Simulation summary

Tl9BiTe6 in I4/m, (114) surface
functional: r²SCAN+rVV10
surface energy σ: 0.4 J/m2

TcRu3(001) in Pmmn, No. 59
functional: r2SCAN
surface energy σ: 3.0 J/m2

ZrP2O5F4(102) in P21/m, No. 11
functional: r²SCAN+rVV10
remark: perhaps lowered by a distortion
surface energy σ: 0.1 J/m2

ScCuSi in P-62m, (21-31) surface
functional: r2SCAN
surface energy σ: 1.8 J/m2